Computed values

crystal & space group & system & method & result \\
\hline
WMoSSe3 & - & In substituting for W in a sheet, 1 in 6 & r2SCAN & lattice constant a 3.336 Å; lattice constant b 5.775 Å; height between the outermost atoms 3.424 Å; mean distance from the doped site to its 6 nearest neighbours 2.690 Å; change in area per atom 3.200 % \\
o-SiP2 & Pnma & oxygen atom occupying a phosphorus lattice site (site 1 of 4), 1 in 32 & r2SCAN+D3(BJ) & lattice constant a 10.02 Å; lattice constant b 3.415 Å; lattice constant c 13.94 Å; mean distance from the doped site to its 3 nearest neighbours 1.865 Å; change in volume per atom -2.097 % \\
PbSn4Se5 & C2/m & - & r2SCAN & lattice constant a 14.19 Å; lattice constant b 4.277 Å; lattice constant c 10.48 Å \\
Mo3Ir & Pm-3n & hafnium atom occupying a molybdenum lattice site, 16.7% Hf & r2SCAN & lattice constant a 5.026 Å; mean distance from the doped site to its 14 nearest neighbours 2.923 Å; change in volume per atom 3.651 % \\
Gd2Ti2O7 pyrochlore & - & vanadium atom occupying a titanium lattice site, 1 in 8 & PBEsol & lattice constant a 10.11 Å; mean distance from the doped site to its 6 nearest neighbours 1.934 Å; change in volume per atom -0.349 % \\
SnGe3O8 & C2/m & - & HSE06 & lattice constant a 8.942 Å; lattice constant b 5.904 Å; lattice constant c 4.509 Å \\
PtAg2Cu3 & Pmmm & Cd substituting for Ag, 1 in 12 & r2SCAN & lattice constant a 2.770 Å; lattice constant b 3.711 Å; lattice constant c 8.288 Å; mean distance from the doped site to its 12 nearest neighbours 2.773 Å; change in volume per atom 0.404 % \\
4Hb-TaS2 & P63/mmc & Te substituting for S (site 1 of 2), 1 in 24 & r2SCAN+D3(BJ) & lattice constant a 3.350 Å; lattice constant c 24.02 Å; mean distance from the doped site to its 3 nearest neighbours 2.773 Å; change in volume per atom 1.682 % \\
NbIr & P4/mmm & scandium atom occupying an iridium lattice site, 1 in 16 & r2SCAN & lattice constant a 2.883 Å; lattice constant c 3.875 Å; mean distance from the doped site to its 12 nearest neighbours 2.929 Å; change in volume per atom 1.702 % \\
Cu2ZnSiS2Te2 & C2 & Se substituting for S, 1 in 8 & r2SCAN & lattice constant a 12.44 Å; lattice constant b 5.626 Å; lattice constant c 5.598 Å; mean distance from the doped site to its 4 nearest neighbours 2.407 Å; change in volume per atom 1.058 % \\
beta-Ta2N & - & barium atom occupying a tantalum lattice site, 1 in 18 & r2SCAN & lattice constant a 5.360 Å; lattice constant c 5.004 Å; mean distance from the doped site to its 3 nearest neighbours 2.461 Å; change in volume per atom 4.142 % \\
MoAl5 & R-3c & iron atom occupying an aluminum lattice site (next to 9 Al and 3 Mo), 3.33% Fe & PBEsol & lattice constant a 4.904 Å; lattice constant c 26.02 Å; mean distance from the doped site to its 12 nearest neighbours 2.732 Å; change in volume per atom -0.863 % \\
HfZrGe2O8 & Pm & Sb substituting for Ge (site 2 of 2), 1 in 8 & r2SCAN & lattice constant a 4.645 Å; lattice constant b 3.104 Å; lattice constant c 9.353 Å; mean distance from the doped site to its 6 nearest neighbours 2.057 Å; change in volume per atom 2.206 % \\
Ga5PAs3Sb & R3m & - & r2SCAN & lattice constant a 4.044 Å; lattice constant c 49.59 Å; density 5.152 g/cm³; mean distance to the nearest neighbour 2.443 Å; shortest distance between two atoms 2.367 Å \\
cubic SrTiO3 & Pm-3m & Sc substituting for Sr, 1 in 8 & r2SCAN & lattice constant a 3.894 Å; mean distance from the doped site to its 12 nearest neighbours 2.665 Å; change in volume per atom -0.992 % \\
Ir3Rh5Co8 & P3m1 & copper atom occupying a cobalt lattice site (site 8 of 8), 4.17% Cu & r2SCAN & lattice constant a 2.643 Å; lattice constant c 33.44 Å; mean distance from the doped site to its 12 nearest neighbours 2.588 Å; change in volume per atom 0.092 % \\